Crystal; Symmetry; System; Method; Remark; Result
Zr; P6_3/mmc; substitutional gallium dopant; r2SCAN meta-GGA; -; "atomic magnetic moment of gallium 0 μ_B; trace of the relaxation volume tensor -11.0 Å³; nearest Ga–Zr separation 3.10 Å"
NH2NH on the (211) surface of iridium precovered with 9.1 NH species per nm²; -; 1.09 nm² surface supercell; rev-vdW-DF2; the layer rearranges into a higher form than its reference, and a lower one may exist; "q_ads (Bader) -0.20 e; adsorbate-induced work function change -0.02 eV; top harmonic vibrational frequency of the adsorbed species 3343 1/cm"
otherwise H-terminated diamond(111); -; reaction CH3* + H* → CH4(g) (recombinative desorption) at two neighbouring top atoms (C-CH3 and C-H), 0.88 nm² surface cell; HSE06-D3(BJ)//r2SCAN+rVV10; "r2SCAN+rVV10 missed its lab check on barriers; a spin crossing wasn't calculated"; energy barrier 3.89 eV
gas-phase dissociative electron attachment e⁻ + LaCp2(SH) → LaCp(SH) + Cp⁻; -; -; r2SCAN-D4//ωB97X-D3(BJ); not checked against measurements; 0 K thermochemical limit for the reaction 2.50 eV